{"formula": "TaP (tantalum monophosphide)", "sg": "I4₁md, #109", "xc": "DFT-PBEsol", "elastic constant C44 [GPa]": 117.5, "Poisson's ratio (Hill average)": 0.266, "longitudinal speed of sound in a polycrystal [km/s]": 5.797, "transverse speed of sound in a polycrystal [km/s]": 3.272, "elastic Debye temperature [K]": 434.9}
{"formula": "Na₂LiSbSe₄", "sg": "I4̄, #82", "case": "with the lattice vectors of Na₂LiPSe₄", "xc": "DFT-HSE06", "onset of strong absorption (10 per μm) [eV]": 3.058, "reflectance at 589 nm [%]": 18.78, "refractive index at 589 nm": 2.530, "extinction coefficient at 589 nm": 0.000, "refractive index at 193 nm": 2.018, "extinction coefficient at 193 nm": 1.747}
{"formula": "Nb5WCo4", "sg": "P4/mmm", "case": "+1.5% uniaxial strain along [001]", "xc": "DFT-PBEsol", "density of states within about 0.2 eV of the Fermi level [states/eV per atom]": 1.179, "energy relative to the unstrained cell [meV/atom]": 2.680, "uniaxial stress, positive in tension [GPa]": 3.627}
{"formula": "In₆Rh₂Pt", "sg": "P3̄m1, #164", "xc": "DFT-r2SCAN", "volume [Å³/atom]": 21.3}